1. C22H34MnN6O12 in P-1: r²SCAN+rVV10 shear modulus 9.1 GPa, Young's modulus 24.0 GPa, Poisson ratio 0.32, density 1.62 g/cm³, hydrostatic bulk modulus 20.6 GPa, universal anisotropy index 1.6
2. BaNbF6 in P-1: r2SCAN shear modulus 22.5 GPa, Young's modulus 57.1 GPa, Poisson ratio 0.27, density 4.86 g/cm³, hydrostatic bulk modulus 40.8 GPa, universal anisotropy index 1.2
3. WNi2Pt2 in C2/m: r2SCAN shear modulus 107 GPa, Young's modulus 285 GPa, Poisson ratio 0.33, density 17.1 g/cm³, hydrostatic bulk modulus 277 GPa, universal anisotropy index 0.87
4. TiIrSe4 in C2/m: r²SCAN+rVV10 shear modulus 20.1 GPa, Young's modulus 51.7 GPa, Poisson ratio 0.29, density 7.25 g/cm³, hydrostatic bulk modulus 33.9 GPa, universal anisotropy index 2.9